* Fe5Ta3 [Cmmm]: PET-OMat-S (machine-learned potential) (remark: without LO-TO splitting) highest-frequency Γ mode without LO–TO splitting 257 cm⁻¹
* Al4BaS8Sr [C222], -2% biaxial strain in the (100) plane: SG4 elastic strain energy 4.718 meV per atom, direction-averaged in-plane stress σip (positive for tension) -1.589 GPa
* Ag2FeS4Sn [Fmm2]: DFT (r2SCAN) largest atomic spin magnetic moment 3.288 μB
* C2N2Se3 [Pnma], at 2 GPa: rVV10 electron band mass 0.62 m0
* Al2As5GaIn3P [Cm]: DFT (PBEsol) mean atomic volume 24.9 Å^3/atom
* FHMg [Pmn2_1]: DD-r2SCANH calculated bandgap energy 8.01 eV
* Ni5V [Cmmm]: N12 enthalpy of formation -0.16 eV/atom
* Co2Fe9Mn [P4/mmm]: DFT (r2SCAN) (remark: doubtful: it relaxed to a cell whose proportions differ from the given one's by over 8%) DOS within ~0.4 eV of EF 0.672 states/eV per atom, spin polarization near EF -55.90 %, elastic tensor component C11 98.09 GPa, elastic tensor component C12 232.1 GPa, elastic tensor component C13 100.6 GPa, elastic tensor component C33 255.4 GPa
* V3In [Cmcm], on the lattice of V3Al: optB88-vdW DOS within ~0.2 eV of EF 0.799 states/eV per atom
* C4MoSi2Zr [P3m1], P3m1 order with 40% unlike pairs: AM05 (remark: doubtful: the average over energy may be far from the value at the Fermi level itself, and can even change the other way) DOS within ~0.4 eV of EF 0.398 states/eV per atom
* CoLu [Cmcm]: PBEsol+DMFT max. long-lived d moment (PM state) 0.148 μB, largest equal-time local magnetic moment of any d shell 1.318 μB, effective mass enhancement 1.330
* AlSc2 [P6_3/mmc]: optB88-vdW DOS within ~0.2 eV of EF 1.362 states/eV per atom
* B6Ta5Zr [C2/m], -2% biaxial strain in the (001) plane: DFT (r2SCAN) mean atomic volume 12.1 Å^3/atom
* Pb6SSe4Te [P3m1], -1.2% biaxial strain in the (0001) plane: DFT (PBEsol) elastic strain energy 1.935 meV per atom, direction-averaged in-plane stress σip (positive for tension) -0.885 GPa
* BGa4P5 [R3m], at 9 GPa: r2SCAN+D3(BJ) electron band mass 0.39 m0
* O8Pb3Sr2 [C2/m]: GW (G₀W₀@PBEsol) calculated minimum direct band gap 2.532 eV